Calculated properties

Zr$_{4}$PtN$_{2}$ [Cmcm] / r2SCAN meta-GGA / Zr–N nearest-neighbor distance: 2.27 angstrom / Zr–Pt nearest-neighbor distance: 2.68 angstrom
Y$_{2}$RhAuAl$_{4}$ [Amm2] / r2SCAN meta-GGA / Rh–Al nearest-neighbor distance: 2.54 angstrom / Au–Al nearest-neighbor distance: 2.61 angstrom / Y–Rh nearest-neighbor distance: 2.88 angstrom / Y–Au nearest-neighbor distance: 2.93 angstrom
AcUHfS$_{6}$ [P$\bar{3}$1c] / r2SCAN+rVV10 / Hf–S nearest-neighbor distance: 2.54 angstrom / U–S nearest-neighbor distance: 2.61 angstrom / Ac–S nearest-neighbor distance: 2.99 angstrom
Sr$_{2}$CaV$_{2}$O$_{8}$ [R$\bar{3}$m] / r2SCAN meta-GGA / V–O nearest-neighbor distance: 1.67 angstrom / Sr–O nearest-neighbor distance: 2.35 angstrom / Ca–O nearest-neighbor distance: 2.52 angstrom
Y$_{6}$RuS$_{4}$ [Cmcm] / r2SCAN meta-GGA / Y–S nearest-neighbor distance: 2.72 angstrom / Y–Ru nearest-neighbor distance: 2.75 angstrom
Pt7Sn [Fm-3m] / r2SCAN meta-GGA / nearest-neighbour spacing d(Pt–Pt): 2.82 angstrom / Pt–Sn nearest-neighbor distance: 2.82 angstrom
La$_{6}$ScTe$_{8}$ [R$\bar{3}$] / r2SCAN+rVV10 / Sc–Te nearest-neighbor distance: 2.99 angstrom / La–Te nearest-neighbor distance: 3.18 angstrom
SrCaCu(PO4)2 [P-1] / r2SCAN+U / P–O nearest-neighbor distance: 1.51 angstrom / Cu–O nearest-neighbor distance: 1.93 angstrom / Ca–O nearest-neighbor distance: 2.27 angstrom / Sr–O nearest-neighbor distance: 2.50 angstrom